Computed values

- Ag2HfS2Se (C2/m), +2% uniaxial strain along [010], other dimensions held: DFT (PBEsol) conduction-band effective mass 0.37 m0
- magnesium lead phosphide MgPbP2 (I-42d): DFT (r2SCAN) conduction-band effective mass 0.10 m0
- ZnCd3TeSe3 (R3m): DFT (r2SCAN) conduction-band effective mass 0.10 m0
- CuNCO (P21/m), -1.5% biaxial strain in the (001) plane: HSE06+D3 conduction-band effective mass 1.14 m0
- C3H12GaN (R3m), at 4 GPa: DFT (LDA) (remark: doubtful) conduction-band effective mass 1.56 m0
- BTe3O3F15 (P63/m), +3% biaxial strain in the (0001) plane: DFT (r2SCAN) conduction-band effective mass 1.24 m0
- beryllium phosphide BeP2 (P21/c): DFT (PBEsol) (remark: doubtful) conduction-band effective mass 0.45 m0
- platinum mercury fluoride PtHgF6 (R-3): DFT (r2SCAN) conduction-band effective mass 2.03 m0
- BiS2 (C2/m), +1.6% uniaxial strain along [001], other dimensions held: r²SCAN+D3(BJ) conduction-band effective mass 0.46 m0
- magnesium tin oxide MgSnO3 (P4mm): DFT (r2SCAN) conduction-band effective mass 0.25 m0
- sodium lithium yttrium sulfide NaLi2Y3S6 (C2/m): r²SCAN+SOC (remark: doubtful) conduction-band effective mass 0.51 m0
- Ruddlesden–Popper Ba3Zr2O7: DFT (PBEsol) conduction-band effective mass 0.51 m0
- HfSn2SSe5 (P3m1): DFT (LDA) conduction-band effective mass 0.38 m0
- RbInI4O12 (C2): GLLB-SC (remark: doubtful) conduction-band effective mass 2.16 m0
- Cs2La2TeSe3 (P3m1): optPBE-vdW conduction-band effective mass 0.65 m0
- scandium gallium aluminum nitride Sc3Ga2Al2N7 (R3m): BEEF-vdW conduction-band effective mass 0.42 m0
- Ag2ZnBr2I2 (P1): r²SCAN+SOC conduction-band effective mass 0.27 m0
- lithium scandium bismuth oxide LiSc2BiO6 (R3), -0.75% biaxial strain in the (0001) plane: DFT (r2SCAN) (remark: doubtful) conduction-band effective mass 0.79 m0
- ordered In0.4Ga0.6P (Imm2), -0.8% biaxial strain in the (100) plane: DFT (r2SCAN) (remark: doubtful) conduction-band effective mass 0.13 m0
- Cd7BeSeTe7 (R3m): DFT (PBEsol) conduction-band effective mass 0.07 m0
- C22H24O4 (P-1): DFT (LDA) conduction-band effective mass 3.17 m0
- cadmium manganese selenide CdMnSe2 (Cm): DFT (PBEsol) conduction-band effective mass 0.15 m0
- S2As2O9 (P21/c), at 1.5 GPa: rVV10 conduction-band effective mass 1.32 m0
- yttrium bismuth oxide YBiO3 (P-3m1): rSCAN conduction-band effective mass 0.57 m0